Computed values

Compound  Symmetry  Case  Theory  Remark  Formation energy [eV]
ordered Ge0.25Si0.75  P3m1, #156  v_Ge⁰, (0001) biaxial strain ε = -1.5%, 36-atom cell, Si-rich limit  DFT-PBE  -  2.97
ZnAlInSe4  I-4, #82  v_Al⁰, 35-atom supercell, elemental reference states  MACE-MPA-0 (machine-learned potential)  -  4.57
Pb4SSe2Te  Pmm2  neutral Te-on-S antisite, 32-atom cell, from the pure elements  PET-OMat-S (machine-learned potential)  -  0.15
BiSbSeTe2  -  v_Te⁰ (site 3 of 4) in a sheet, 20-atom supercell, elemental reference states  PBEsol+D3(BJ)  doubtful: it includes the strain energy of another functional's geometry  1.68
Hf3SSe5  Cm, #8  v_Se⁰ (site 2 of 5), 27-atom supercell, elemental reference states  PBE+D3(BJ)  -  3.51
ordered Ga0.5Al0.5As0.5Sb0.5  Pm, #6  Al_Sb⁰ (site 2 of 2), 32-atom supercell, elemental reference states  SevenNet-0 (machine-learned potential)  -  1.14
ordered Ge1.5Si1.5N4  P-6, #174  v_N⁰ (next to 2 Ge and 1 Si), 28-atom supercell, elemental reference states  SevenNet-l3i5 (machine-learned potential)  -  2.80
rock-salt SnSe  Fm-3m  neutral O interstitial, 32-atom cell, Sn-rich  DFT-PBEsol  doubtful: it includes the strain energy of another functional's geometry  -0.96
SnGe2SeTe2  P3m1, #156  v_Ge⁰ (next to 3 Se and 3 Te), 24-atom supercell, elemental reference states  SevenNet-0 (machine-learned potential)  doubtful: it includes the strain energy of another functional's geometry  0.19
HfTi2N3  I4/mmm  neutral N vacancy (next to 4 Hf and 2 Ti), 30-atom cell, from the pure elements  DFT-PBEsol  -  3.45
Sc3InAl2N6  P3m1, #156  v_N⁰ (site 4 of 6), 48-atom supercell, elemental reference states  DFT-PBE  doubtful: it includes the strain energy of another functional's geometry  1.59
ferroelectric LiNbO3  -  H_i⁰, 40-atom supercell, elemental reference states  MACE-MPA-0 (machine-learned potential)  -  -0.92
LiC6  P6/mmm  neutral O interstitial, 42-atom cell, Li-rich  DFT (r2SCAN)  -  -0.22
MoN  P63/mmc, #194  v_N⁰, nitrogen-rich, 32 atoms/cell  RPBE  doubtful: it includes the strain energy of another functional's geometry  1.28
ordered LiTa0.5Nb0.5O3  R3, #146  Nb_Li⁰ (site 1 of 2), 40-atom supercell, elemental reference states  PET-OMat-S (machine-learned potential)  -  2.55
ordered Hf0.5Zr0.5O2  P21/c, #14  v_O⁰ (next to 1 Hf and 2 Zr), 36-atom supercell, elemental reference states  SevenNet-0 (machine-learned potential)  -  6.28
ordered Zr1.5Hf1.5N4  Imm2, #44  Hf_i⁰, 28-atom supercell, elemental reference states  DFT-PBEsol  doubtful: it includes the strain energy of another functional's geometry  -0.10
CoNi3Si8  Pmmm, #47  v_Ni⁰ (site 2 of 2), 24-atom supercell, elemental reference states  MACE-MPA-0 (machine-learned potential)  -  2.13
PdNiAs  P31m, #157  v_Ni⁰, 27-atom supercell, elemental reference states  DFT-PBE  -  0.42
TiSnS4  P-3m1, #164  S_Sn⁰, 24-atom supercell, elemental reference states  SevenNet-0+D3(BJ) (machine-learned potential)  -  2.59
WSeS  P-6m2, #187  v_W⁰ (next to 6 Se), 24-atom supercell, elemental reference states  PBE+D3(BJ)  -  4.75
ordered Mg0.5Zn0.5Se  P3m1, #156  v_Zn⁰, in-plane strain: -0.8% biaxial, plane: (0001), cell size: 36 atoms, μ_i = μ_i(pure element)  PET-OMat-S (machine-learned potential)  -  3.27
ordered Ge0.5Si2.5N4  Pm, #6  v_N⁰ (site 8 of 8), 28-atom supercell, elemental reference states  DFT-PBEsol  doubtful  5.62
ordered Sn0.5Si0.375Ge0.125O2  Imm2, #44  v_O⁰ (site 6 of 8), 24-atom supercell, elemental reference states  DFT (LDA)  doubtful: it includes the strain energy of another functional's geometry  4.70